First-principles data

Calculations on CdLiNa₂Br₅ in No. 36 with r2SCAN+rVV10 yield a formation energy of -1.50 eV/atom.

Calculations on Pt₃Rh₂Ni₄ in No. 12 with r2SCAN yield a formation energy of -0.03 eV/atom.

With r2SCAN+U+rVV10, we obtain for TiK₂RbBr₆ in No. 1 a formation energy of -1.74 eV/atom.

Calculations on VNbB₄ in No. 71 with r2SCAN yield a formation energy of -0.73 eV/atom.

With r2SCAN, we obtain for Zn₃Pt₃Pd₂ in No. 71 a formation energy of -0.48 eV/atom.

Calculations on V₆MgP₄ in No. 187 with r2SCAN yield a formation energy of -0.80 eV/atom.

With r2SCAN, we obtain for Ga₃Ru₄Cr in No. 139 a formation energy of -0.28 eV/atom.

Calculations on TcNaF₆ in No. 149 with r2SCAN yield a formation energy of -2.55 eV/atom.

With r2SCAN, we obtain for In₂Co₃Ta in No. 123 a formation energy of -0.01 eV/atom.

With r2SCAN, we obtain for CaCeB₂O₆ in No. 148 a formation energy of -3.11 eV/atom.

Calculations on SrNi5Sn3 in Cmcm with r2SCAN yield a formation energy of -0.23 eV/atom.

With r2SCAN, we obtain for Ni₉CoCr₂ in No. 123 a formation energy of 0.03 eV/atom.

Calculations on La8GeSb5 in I-4 with r2SCAN+rVV10 yield a formation energy of -1.27 eV/atom.

With r2SCAN, we obtain for Mg2IrZn in Pmmn a formation energy of -0.33 eV/atom.

With r2SCAN, we obtain for Ba6Pd3O in Cmc21 a formation energy of -0.88 eV/atom.

With r2SCAN, we obtain for TlTm in No. 221 a formation energy of -0.39 eV/atom.

With r2SCAN+U+rVV10, we obtain for CoN₄H₁₀S₂O₈ in No. 2 a formation energy of -0.90 eV/atom.

Calculations on Li3Pm3ZrSe8 in R-3m with r2SCAN+rVV10 yield a formation energy of -1.85 eV/atom.

With r2SCAN, we obtain for Nb5Ag in Cmmm a formation energy of 0.12 eV/atom.

With r2SCAN, we obtain for AlIn₄Ti₅ in No. 123 a formation energy of -0.29 eV/atom.

Calculations on PdCu5Zn2 in Pbam with r2SCAN yield a formation energy of -0.16 eV/atom.

With r2SCAN, we obtain for RuRhBa₂O₆ in No. 12 a formation energy of -1.93 eV/atom.

Calculations on Mo₅W₂V₅ in No. 12 with r2SCAN yield a formation energy of -0.11 eV/atom.

With r2SCAN+rVV10, we obtain for C₁₁H₁₁NOS₂ in No. 2 a formation energy of -0.09 eV/atom.